Crystal, Space group, Functional, E_f [eV/atom], measured
TlPb2ScS4, R-3m, r2SCAN+rVV10, -1.08, -
strontium digermanide, I4₁/amd, r2SCAN, -0.53, -
beryllium monoxide, P4₂/mnm, r2SCAN, -2.96, "BeO (wurtzite, P63mc): formation enthalpy -608 kJ/mol"
LiDyS2, P63/mmc, vdW-DF3-opt2, -1.91, -